Simulation summary

| Compound | Case | Theory | Remark | Result |
|---|---|---|---|---|
| the gas-phase reaction SiMe3(NMe2) + HF → SiMe3F + HNMe2 | - | CCSD(T)//PBE0-D3(BJ) | not checked against measurements | reaction enthalpy at 298 K -92.5 kJ/mol |
| gas-phase insertion pathway from RuCl2(CO)3 + SiH2 to Ru(SiH2Cl)Cl(CO)3 | - | ωB97M-V//ωB97X-D3(BJ) | this method missed its lab check on transition metals' reaction enthalpies | enthalpy of reaction at 298 K -359.0 kJ/mol; ΔG_r at 1 bar and 100 °C -299.6 kJ/mol; ΔG_r at 1 bar and 200 °C -283.0 kJ/mol; ΔG_r at 1 bar and 300 °C -266.4 kJ/mol; ΔG_r at 1 bar and 400 °C -249.9 kJ/mol |
| ligand redistribution GeCl4(g) + AlH(CH3)2(g) → GeHCl3(g) + Al(CH3)2Cl(g) | - | ωB97M-V//ωB97X-D3(BJ) | not checked against measurements | enthalpy of reaction at 298 K -113.5 kJ/mol; ΔG_r at 1 bar and 100 °C -118.6 kJ/mol; ΔG_r at 1 bar and 200 °C -119.9 kJ/mol; ΔG_r at 1 bar and 300 °C -121.2 kJ/mol; ΔG_r at 1 bar and 400 °C -122.5 kJ/mol |
| the gas-phase reaction SiH3(NHMe) → SiH2 + MeNH2 | - | ωB97M-V//PBE0-D3(BJ) | not checked against measurements | reaction enthalpy at 298 K 269.4 kJ/mol; reaction Gibbs energy, Δ_rG, at T = 298 K and p = 1 bar 227 kJ/mol; reaction Gibbs energy, Δ_rG, at T = 500 K and p = 1 bar 198 kJ/mol; reaction Gibbs energy, Δ_rG, at T = 700 K and p = 1 bar 170 kJ/mol |
| gas-phase reaction NbH3Cp2 → NbH2(cyclo[CCHCHCHCH])Cp + H2 | - | ωB97M-V//PBE0-D3(BJ) | not checked against measurements | reaction enthalpy at 298 K 264.7 kJ/mol |
| gas-phase reaction InMe3 + HF → InMe2F + CH4 | - | ωB97M-V//PBE0-D3(BJ) | not checked against measurements | reaction enthalpy at 298 K -115.6 kJ/mol; reaction Gibbs energy, Δ_rG, at T = 298 K and p = 1 bar -115 kJ/mol; reaction Gibbs energy, Δ_rG, at T = 500 K and p = 1 bar -115 kJ/mol; reaction Gibbs energy, Δ_rG, at T = 700 K and p = 1 bar -114 kJ/mol |
| gas-phase reaction Si(CH3)3(OCH3) + cyclo[NHSiH2NHSiH2] → Si(CH3)3(NHSiH2NHSiH2OCH3) | second reactant: a molecular model of a silazane ring of two Si; surface modeled: silicon nitride | r²SCAN-D4//ωB97X-D3(BJ) | not checked against measurements; a structure keeps a stray imaginary mode | enthalpy of reaction at 298 K -106.5 kJ/mol |
| the gas-phase reaction Zn(C2H5)(hfac) → Zn + CH3CH2OC(CF3)CHC(CF3)O | hfac: hexafluoroacetylacetonate | optB88-vdW//PBE0-D3(BJ) | not checked against measurements | reaction enthalpy at 298 K 158.5 kJ/mol |
| gas-phase reaction Mo(N(CH3)2)4 → Mo(N(CH3)2)3(CH3N) + CH3 | - | optB88-vdW//PBE0-D3(BJ) | not checked against measurements | reaction enthalpy at 298 K 157.7 kJ/mol |
| gas-phase reaction Zn(Me-amd)2 + H2O → Zn(OH)(Me-amd) + HMe-amd | Me-amd: N,N'-dimethylacetamidinato | CCSD(T)//PBE0-D3(BJ) | not checked against measurements | reaction enthalpy at 298 K 47.8 kJ/mol |
| gas-phase reaction Cr(acac)3 + H2O → Cr(OH)(acac)2 + Hacac | acac: acetylacetonato | ωB97M(2)//PBE0-D3(BJ) | not checked against measurements | reaction enthalpy at 298 K 134.7 kJ/mol |
| gas-phase reaction Sn(iPr)4 → SnH(iPr)3 + propene | - | ωB97M-V//PBE0-D3(BJ) | not checked against measurements | reaction enthalpy at 298 K 91.8 kJ/mol; reaction Gibbs energy, Δ_rG, at T = 298 K and p = 1 bar 37 kJ/mol; reaction Gibbs energy, Δ_rG, at T = 500 K and p = 1 bar -2 kJ/mol; reaction Gibbs energy, Δ_rG, at T = 700 K and p = 1 bar -40 kJ/mol |
| gas-phase reaction SiH3(OSiH3) → SiH2 + SiH3(OH) | - | ωB97M(2)//PBE0-D3(BJ) | not checked against measurements | reaction enthalpy at 298 K 327.7 kJ/mol |
| gas-phase reaction Al(Me-amd)(C2H5)2 → Al(Me-amd)(C2H5)(CH2) + CH3 | Me-amd: N,N'-dimethylacetamidinate | optB88-vdW//PBE0-D3(BJ) | not checked against measurements | reaction enthalpy at 298 K 338.2 kJ/mol |
| gas-phase reaction SiCl(CH3)3 + SiF(OH)(OSiH3)2 → Si(CH3)3(OSiF(OSiH3)2) + HCl | second reactant: a molecular model of a silanol beside a fluoride; surface modeled: silica | PW6B95-D3(BJ)//ωB97X-D3(BJ) | not checked against measurements | enthalpy of reaction at 298 K -20.8 kJ/mol |
| gas-phase reaction CH2CCHC(CH2)OH → CH2CCHCCH + H2O | - | r²SCAN+rVV10//PBE0-D3(BJ) | not checked against measurements | reaction enthalpy at 298 K 152.6 kJ/mol |
| gas-phase reaction AlH2(MeCp) → AlH(MeCp) + H | - | r²SCAN-D4//PBE0-D3(BJ) | not checked against measurements | reaction enthalpy at 298 K 319.2 kJ/mol |
| gas-phase oxidative-addition pathway from IrCl3 + SiH4 to IrH(SiH3)Cl3 | - | CCSD(T)//ωB97X-D3(BJ) | the same calculation in ωB97M-V missed its lab check on transition metals' reaction enthalpies; a ground state's spin is unsure; a species has a lower, rearranged form; strong spin-orbit coupling is left out | enthalpy of reaction at 298 K -116.8 kJ/mol |
| gas-phase ligand exchange Pt(acac)2 + BH3 → PtH(acac) + BH2OC(CH3)(CHC(CH3)(O)) | acac: acetylacetonate | ωB97M-V//ωB97X-D3(BJ) | not checked against measurements | enthalpy of reaction at 298 K -20.0 kJ/mol; ΔG_r at 1 bar and 100 °C -46.4 kJ/mol; ΔG_r at 1 bar and 200 °C -53.7 kJ/mol; ΔG_r at 1 bar and 300 °C -61.0 kJ/mol; ΔG_r at 1 bar and 400 °C -68.2 kJ/mol |
| gas-phase reaction Al(C2H5)2Cl → Al(C2H5)(CH2)Cl + CH3 | - | ωB97M(2)//PBE0-D3(BJ) | not checked against measurements | reaction enthalpy at 298 K 350.7 kJ/mol |
| gas-phase reaction TeH(iBu) → Te + isobutane | - | ωB97M-V//PBE0-D3(BJ) | not checked against measurements; spin-orbit coupling is treated only roughly | reaction enthalpy at 298 K 62.8 kJ/mol; reaction Gibbs energy, Δ_rG, at T = 298 K and p = 1 bar 31 kJ/mol; reaction Gibbs energy, Δ_rG, at T = 500 K and p = 1 bar 9 kJ/mol; reaction Gibbs energy, Δ_rG, at T = 700 K and p = 1 bar -13 kJ/mol |
| gas-phase reaction Ir(EtCp)(cod) → Ir(cyclo[C(CH2)CHCHCHCH])(cod) + CH3 | cod: 1,5-cyclooctadiene | ωB97M(2)//PBE0-D3(BJ) | not checked against measurements | reaction enthalpy at 298 K 344.8 kJ/mol |
| gas-phase reaction TiCl3 → TiCl2 + Cl | - | RPBE//PBE0-D3(BJ) | - | reaction enthalpy at 298 K 440.7 kJ/mol |
| homogeneous gas-phase silylation step RhCl(PF3)2 + Si2H6 → Rh(SiH3)(PF3)2 + SiH3Cl | - | PW6B95-D3(BJ)//ωB97X-D3(BJ) | not checked against measurements | enthalpy of reaction at 298 K -50.7 kJ/mol |
| gas-phase reaction Si(CH3)2(N(CH3)2)2 + SiF(OH)(OSiH3)2 → Si(CH3)2(N(CH3)2)(OSiF(OSiH3)2) + HN(CH3)2 | second reactant: a molecular model of a silanol beside a fluoride; surface modeled: silica | PW6B95-D3(BJ)//ωB97X-D3(BJ) | not checked against measurements | enthalpy of reaction at 298 K -85.6 kJ/mol |
| gas-phase reaction Si3H8 + H2O → SiH(SiH3)2(OH) + H2 | - | CCSD(T)//PBE0-D3(BJ) | - | reaction enthalpy at 298 K -55.8 kJ/mol |
| gas-phase reaction Co(acac)2 + NH3 → Co(NH2)(acac) + Hacac | acac: acetylacetonato | ωB97M(2)//PBE0-D3(BJ) | not checked against measurements | reaction enthalpy at 298 K 159.0 kJ/mol |
| gas-phase reaction Ge(OEt)2 → Ge(OH)(OEt) + C2H4 | - | ωB97M(2)//PBE0-D3(BJ) | not checked against measurements | reaction enthalpy at 298 K 56.8 kJ/mol |
| gas-phase abstraction reaction of AlF3 with SiCl3 to give AlF2 and SiCl3F | - | ωB97M-V//ωB97X-D3(BJ) | - | enthalpy of reaction at 298 K -0.5 kJ/mol; ΔG_r at 1 bar and 100 °C -0.3 kJ/mol; ΔG_r at 1 bar and 200 °C -0.2 kJ/mol; ΔG_r at 1 bar and 300 °C -0.1 kJ/mol; ΔG_r at 1 bar and 400 °C 0.0 kJ/mol |
| gas-phase reaction Hf(CH3O)(MeCp)2(CH3) + SiH(NH2)3 → HfH(CH3O)(MeCp)2 + Si(CH3)(NH2)3 | second reactant: a molecular model of a hydride on nitride; surface modeled: silicon nitride | ωB97M-V//ωB97X-D3(BJ) | not checked against measurements | enthalpy of reaction at 298 K -25.8 kJ/mol; ΔG_r at 1 bar and 100 °C -28.4 kJ/mol; ΔG_r at 1 bar and 200 °C -29.0 kJ/mol; ΔG_r at 1 bar and 300 °C -29.6 kJ/mol; ΔG_r at 1 bar and 400 °C -30.2 kJ/mol |
| gas-phase reaction Al(NEt2)3 + H2O → Al(NEt2)2(OH) + HNEt2 | - | CCSD(T)//PBE0-D3(BJ) | not checked against measurements | reaction enthalpy at 298 K -54.3 kJ/mol |
| the gas-phase reaction Mo(iPr-amd)3 + H2 → MoH(iPr-amd)2 + HiPr-amd | iPr-amd: N,N'-diisopropylacetamidinato | ωB97M-V//PBE0-D3(BJ) | not checked against measurements | reaction enthalpy at 298 K 176.6 kJ/mol; reaction Gibbs energy, Δ_rG, at T = 298 K and p = 1 bar 137 kJ/mol; reaction Gibbs energy, Δ_rG, at T = 500 K and p = 1 bar 110 kJ/mol; reaction Gibbs energy, Δ_rG, at T = 700 K and p = 1 bar 84 kJ/mol |